DFT results

We ran DFT (r2SCAN) on Cd4Mg2SeS3Te2 (space group P1) (remark: doubtful) and found that its hole mass (harmonic mean over directions) is 0.402 m_e.